Simulation summary

- BaMoW$_{2}$Se$_{3}$ [P2$_{1}$/m, #11]: LDA (remark: doubtful: it includes the strain energy of another functional's geometry) ΔH$_{f}$ -0.72 eV per atom
- In7P6Sb [P1], Te substituting for P (site 4 of 6), 1 in 12: TASK calculated largest energy gap near the Fermi level 0.920 eV, calculated gap between the highest occupied and lowest unoccupied levels 0.000 eV
- tetragonal scheelite BiVO$_{4}$, Ag$_{\mathrm{Bi}}$ defect, sublattice concentration 1/4: WC (remark: doubtful: it includes the strain energy of another functional's geometry) energy of substitution 5.07 eV
- Hf2Ni4ZnAl [P-3m1], (10-10) surface, 10.5 Å film: GAM work function Φ 3.77 eV
- Sr$_{2}$IrAuIn$_{4}$ [Amm2, #38], neutral Va$_{\mathrm{Ir}}$ defect, 32 atoms per supercell: r²SCAN mean outward NN displacement Δr around the defect 0.022 angstrom, maximum displacement of a host atom from its unrelaxed position 0.113 angstrom
- RaCa$_{2}$As$_{2}$ [P-3m1, #164]: r²SCAN ΔH$_{f}$ -1.37 eV per atom
- Sc$_{2}$InN$_{3}$ [Pmmn, #59], (010) slab, t$_{film}$ = 9.1 Å: LDA calculated minimum direct energy gap 1.289 eV
- Fe$_{2}$Pt$_{5}$Ni$_{3}$ [P4/mmm, #123], (101) slab, t$_{film}$ = 10.6 Å: r²SCAN density of electronic states g(E) within roughly 0.2 eV on either side of the Fermi level 0.715 states/eV per atom, spin polarization ratio near the Fermi energy -50.11 %, highest spin magnetic moment among all atomic sites 3.412 μ_B
- Pb3Sn2S4Se [I4mm]: PBEsol lowest optical-branch frequency at the BZ center (negative for an imaginary mode) -47.90 cm^-1
- AuNiBi [F-43m, #216], neutral Va$_{\mathrm{Bi}}$ defect, 24 atoms per supercell: LAK density of electronic states g(E) within roughly 0.4 eV on either side of the Fermi level 0.613 states/eV per atom
- GaSi$_{3}$C$_{3}$N [Pm, #6], neutral Va$_{\mathrm{Ga}}$ defect, 32 atoms per supercell: PBEsol+SOC (remark: doubtful: the moment doesn't fit the electron count, so bands are partly filled on this k-mesh) net spin magnetization integrated over the cell 2.53 μ_B, highest spin magnetic moment among all atomic sites 0.344 μ_B, maximum on-site orbital magnetic moment (absolute value) 0.000 μ_B
- FeIr$_{4}$ZnGa$_{2}$ [P4/mmm, #123]: r2SCAN+rVV10 density of electronic states g(E) within roughly 0.4 eV on either side of the Fermi level 0.201 states/eV per atom, spin polarization ratio near the Fermi energy 13.62 %, highest spin magnetic moment among all atomic sites 3.442 μ_B
- Y$_{2}$ZnO$_{4}$ [C2/m, #12], Ti$_{\mathrm{Y}}$ defect (site 2 of 2), sublattice concentration 1/8: r2SCAN+D3(BJ)-ATM net spin magnetization integrated over the cell 1 μ_B, highest spin magnetic moment among all atomic sites 0.069 μ_B
- Ti$_{3}$NbMn$_{4}$ [Pmmm, #47], Cd$_{\mathrm{Mn}}$ defect (next to 4 Nb and 4 Ti), dopant: Cd, 25%: HSE06 density of electronic states g(E) within roughly 0.4 eV on either side of the Fermi level 0.506 states/eV per atom
- roterbärite (CuPdBiSe$_{3}$), (010) slab, t$_{film}$ = 7.9 Å: HSE06 surface energy γ 0.51 J m-2
- Ga$_{2}$SbS$_{4}$ [I4/m, #87], (100) slab, t$_{film}$ = 7.2 Å: AM05 (remark: doubtful: it includes the strain energy of another functional's geometry) surface energy γ 0.16 J m-2
- AlNbO4 [P21212], (010) surface, 7.4 Å film: HSE06 IP 7.50 eV
- Mg$_{4}$Au$_{3}$Ge [P4/mmm, #123], neutral Mg$_{\mathrm{Au}}$ defect (next to 6 Au and 8 Mg), 32 atoms per supercell: r²SCAN mean outward NN displacement Δr around the defect 0.040 angstrom, maximum displacement of a host atom from its unrelaxed position 0.261 angstrom
- NaBH$_{3}$ [P-1, #2]: LDA electron band mass 0.68 m0
- LiLuS2 [R-3m]: HSE06 calculated energy band gap 2.97 eV
- Ti$_{12}$ZnGa$_{3}$ [P4/mmm, #123]: HSE06 density of electronic states g(E) within roughly 0.4 eV on either side of the Fermi level 0.780 states/eV per atom
- Hg$_{2}$Zn$_{2}$SeTe$_{3}$ [P3m1, #156], (11-20) slab, t$_{film}$ = 10.9 Å: PBEsol surface energy γ 0.19 J m-2
- Fe$_{10}$CoPd [C2/m, #12]: r²SCAN spin polarization ratio near the Fermi energy -52.03 %, isotropic shear modulus μ (Hill approximation) 73.88 GPa, Young's modulus E in the Hill approximation 194.1 GPa, highest spin magnetic moment among all atomic sites 3.019 μ_B, mixing energy relative to Fe$_{5}$Co and Fe$_{5}$Pd in the Cmmm structure 3.316 meV/atom, Poisson's ratio (Voigt–Reuss–Hill average) 0.313
- Cd$_{8}$Se$_{3}$Te$_{5}$ [Cm, #8], I$_{\mathrm{Te}}$ defect (site 2 of 3), sublattice concentration 1/10: r²SCAN a 9.099 angstrom, b-axis length 18.18 angstrom, lattice parameter c 7.899 angstrom, mean dopant-site bond length (CN = 4) 3.087 angstrom, relative change in mean atomic volume 2.025 %
- UNi$_{2}$As$_{2}$ [P4/nmm, #129]: PBEsol density of electronic states g(E) within roughly 0.2 eV on either side of the Fermi level 1.644 states/eV per atom, spin polarization ratio near the Fermi energy 71.48 %, highest spin magnetic moment among all atomic sites 1.919 μ_B
- Y$_{4}$PtAl$_{3}$ [Pmm2, #25], Ir$_{\mathrm{Pt}}$ defect, sublattice concentration 1/4: PET-MAD-S 1.6 (machine-learned potential) energy of substitution 0.86 eV
- Ca$_{9}$Sn$_{3}$O$_{2}$ [P-3m1, #164], Cd$_{\mathrm{Ca}}$ defect (14-fold site), sublattice concentration 1/18: r²SCAN energy of substitution 1.99 eV
- NpB12 [Fm-3m], C substituting for B, 8.33% C: PBEsol (remark: doubtful) density of electronic states g(E) within roughly 0.4 eV on either side of the Fermi level 0.386 states/eV per atom, net spin magnetization integrated over the cell 2.391 μ_B, highest spin magnetic moment among all atomic sites 2.140 μ_B
- MnFe2Ni3 [C2/m], (100) surface, 3.7 Å film: MEAM (force field) surface energy γ 2.06 J m-2
- Ra2LuSbO6 [Fm-3m], neutral Lu interstitial, 30-atom cell: PBEsol (remark: doubtful) net spin magnetization integrated over the cell 0.919 μ_B
- MgAuZn$_{2}$ [I4/mmm, #139], (100) slab, t$_{film}$ = 10.1 Å: vdW-DF2 density of electronic states g(E) within roughly 0.2 eV on either side of the Fermi level 0.360 states/eV per atom
- KTlO$_{2}$ [R-3m, #166], (11-20) slab, t$_{film}$ = 5.2 Å: PBEsol electron affinity (EA) 3.17 eV